Simulation summary

The reaction O-H* + MoCl5 → O-MoCl4* + HCl at a full inhibitor layer of methanethiol (bound by MeSH + OH* → CH3S* + H2O; 4.5 per nm²) on non-crystalline Al<sub>2</sub>O<sub>3</sub> with 7.2 surface OH groups per square nanometer (cell footprint 1.11 nm², gas pressure set to 10 Pa) was studied in transition-state theory on r²SCAN+rVV10 (remark: not checked against measurements; one patch of a glass that a learned potential made; the slab has a lower form; with estimated vibrations), where its base-10 logarithm of the Arrhenius A factor for reaction from the adsorbed precursor state in s⁻¹ at 400 °C equals 13.2 and its log10 of the forward rate constant from the adsorbed state (s⁻¹) at 400 °C equals -2.8.
Within transition-state theory on r²SCAN+rVV10, the reaction O-H* + SiH2(NEt2)2 → O-SiH(NEt2)2* + H2 (SiH2(NEt2)2 = bis(diethylamino)silane) on SiOCH model surface of methylated a-SiO<sub>2</sub> (2.8 Si-CH<sub>3</sub>/nm², 1.4 OH/nm²) (cell footprint 1.45 nm², gas pressure set to 10 Pa) (remark: this method missed its lab check on sticking probabilities; one patch of a glass that a learned potential made; the slab may have a lower form; with estimated vibrations) is found to have a base-10 logarithm of the Arrhenius A factor for reaction from the adsorbed precursor state in s⁻¹ at 250 °C of 12.0 and a log10 of the forward rate constant from the adsorbed state (s⁻¹) at 250 °C of -2.3.